DFT-r2SCAN predicts that Al3PdNb2 [P6_3/mmc, hexagonal] has a shear modulus of 108 GPa, a Young's modulus of 267 GPa, a Poisson ratio of 0.24, a density of 6.62 g/cm³, a hydrostatic bulk modulus of 168 GPa and a universal anisotropy index of 0.02. r2SCAN+rVV10 predicts that PON3F2 [P-1, triclinic] has a mean Bader charge (P) of 3.84 e, a mean Bader charge (O) of -1.50 e, a mean Bader charge (N) of -0.23 e and a mean Bader charge (F) of -0.82 e.